Computed values

orthorhombic CuAuSn8 intermetallic [C222] by DFT (PBEsol) → volume 24.1 Å3/atom
tetragonal AuCu2Zn intermetallic [P4/mmm], lithium-for-zinc substitution, sublattice concentration 1/8 by r2SCAN meta-GGA → electronic density of states near the Fermi level (within about 0.4 eV) 0.286 states/eV per atom
Sr2ZnPAs [P21/m], (100) surface, 14.1 Å film by r2SCAN meta-GGA → calculated lowest direct bandgap 0.843 eV
monoclinic Sc2Ni3SnGe (scandium nickel tin germanide) [Pm] by MACE-MPA-0 (machine-learned potential) → GH 52.56 GPa, Hill-averaged Young's modulus 137.7 GPa, frequency of the highest optical mode at Γ in the computed cell 279.9 cm^-1, ΔE_mix vs. R3m Sc2Ni3Sn2 and R3m Sc2Ni3Ge2 12.05 meV per atom, ν_VRH 0.310, longitudinal sound speed in the polycrystalline material 5.312 km s⁻¹
monoclinic WTaS3Se [Pm], 2D sheet, 1L by HSE06+D3(BJ) → electronic density of states near the Fermi level (within about 0.2 eV) 0.274 states/eV per atom
hexagonal CaMg6Y2 intermetallic [P6/mmm] by DFT (PBEsol) → minimum optical phonon frequency ω_min at the Γ point (imaginary modes negative) 86.25 cm^-1
tetragonal MgMnPd6 intermetallic [I4mm], (1 0 0)-oriented surface, d_slab = 5.8 Å by r2SCAN meta-GGA → electronic density of states near the Fermi level (within about 0.2 eV) 0.652 states/eV per atom, spin polarization near the Fermi level -2.43 %, largest on-site spin moment 4.252 Bohr magnetons
orthorhombic Zn4SSe2Te [Amm2] by r2SCAN meta-GGA → length of lattice vector a 4.043 Å, b-axis length 8.084 Å, cell length c 11.42 Å
monoclinic Ni2Cu intermetallic [C2/c], (0 1 0)-oriented surface, d_slab = 8.6 Å by HSE06 hybrid DFT (remark: doubtful) → work function Φ 4.55 eV
Sr4Mg3, (110) film, about 9 Å thick, with Zn for the outermost Mg by OFR2 (remark: doubtful) → electronic density of states near the Fermi level (within about 0.2 eV) 0.826 states/eV per atom
trigonal Y3Sb2Te [P-3m1] by DFT (PBEsol) → formation energy from the elements -1.31 eV per atom
AgBC4N4 [P-43m], Te substituting for B, 1 in 4 by HSE06 hybrid DFT → substitution energy 6.25 eV
orthorhombic Zr6MnAu intermetallic [Cmmm] by r2SCAN meta-GGA → volume 20.5 Å3/atom
trigonal Co2Pd3Ni intermetallic [P3m1] by r2SCAN meta-GGA → electronic density of states near the Fermi level (within about 0.2 eV) 0.904 states/eV per atom, spin polarization near the Fermi level -54.73 %, largest on-site spin moment 2.078 Bohr magnetons
trigonal Pt2Si (platinum silicide) [P31m] by rev-vdW-DF2 → electronic density of states near the Fermi level (within about 0.4 eV) 0.219 states/eV per atom
Y2GaTe [Cmcm], (001) surface, 4.1 Å film by DFT (PBEsol) → electronic density of states near the Fermi level (within about 0.2 eV) 0.697 states/eV per atom
rhombohedral PbBi2SnO6 (lead bismuth tin oxide) [R-3] by DD-RSH-CAM → calculated max. energy gap near EF 3.166 eV, calculated occupied-unoccupied gap 3.166 eV
Mg5Bi, (10-10) film, about 8 Å thick ({11-20} on the underlying hexagonal axes), with Cd for the outermost Mg by HSE06 hybrid DFT → work function Φ 3.72 eV
tetragonal Hf2CrRh intermetallic [P4/mmm] by r2SCAN meta-GGA → calculated band gap Eg 0.00 eV
Cu2InGaSe2Te2 [C2], (100) surface, 14.7 Å film by PBEsol+D3 → electron affinity (EA) 3.79 eV
orthorhombic YbCu4Al8 intermetallic [Immm], neutral aluminum vacancy (14-fold site), 26-atom supercell by HSEsol → electronic density of states near the Fermi level (within about 0.4 eV) 0.220 states/eV per atom
monoclinic Sn2Ge3STe4 [Cm] by SOGGA → strong optical absorption onset E_onset at 10 μm⁻¹ 0.942 eV, reflectance at 589 nm 62.43 %, n at 589 nm 4.240, absorption index k at 589 nm 4.205, n at 193 nm 1.124, absorption index k at 193 nm 1.943
MnI4 [P-1], neutral Mn interstitial, 30-atom cell by optB88-vdW → calculated occupied-unoccupied gap 0.000 eV
monoclinic Cd4Mg2S4TeSe [Cm] by SevenNet-0 (machine-learned potential) → GH 13.93 GPa, Hill-averaged Young's modulus 37.99 GPa, frequency of the highest optical mode at Γ in the computed cell 311.4 cm^-1, ΔE_mix vs. Imm2 MgCd2S2Te and Imm2 MgCd2S2Se 3.050 meV per atom, ν_VRH 0.364, longitudinal sound speed in the polycrystalline material 3.925 km s⁻¹
Y2Ga2Se [R-3m], I substituting for Se, 1 in 7 by SevenNet-0 (machine-learned potential) → substitution energy 1.56 eV
cubic AgScKFrCl6 [F-43m] by r2SCAN meta-GGA → volume 28.3 Å3/atom
trigonal Hf2TiC2N [P3m1], neutral carbon vacancy (next to 3 Hf and 3 Ti), 24-atom simulation cell, with respect to the elemental phases by HSE06 hybrid DFT (remark: doubtful: it includes the strain energy of another functional's geometry) → formation energy 1.71 eV
rhombohedral SrCa2Mg9 intermetallic [R-3m], yttrium-for-calcium substitution, sublattice concentration 1/8 by HSE06 hybrid DFT → substitution energy 0.00 eV
orthorhombic La4SbSe2S(1 1 0) [Imma], d_slab = 12.2 Å by HSE06 hybrid DFT → calculated band gap Eg 0.00 eV
trigonal Hf3Zr2TaN6 (hafnium zirconium tantalum nitride) [P3m1], sulfur-for-nitrogen substitution (site 5 of 6), sublattice concentration 1/24 by r2SCAN meta-GGA → length of lattice vector a 3.138 Å, cell length c 16.60 Å, average distance from the impurity site to the 6 nearest atoms 2.423 Å, relative change in volume per atom 2.042 %
tetragonal Ga3In2As4Sb [I-4m2], neutral lithium interstitial defect, 30-atom supercell by r2SCAN meta-GGA → greatest distance moved by any host atom 0.140 Å
triclinic Zn3Mg3S5Se [P1] by HSE06 hybrid DFT → formation energy from the elements -1.22 eV per atom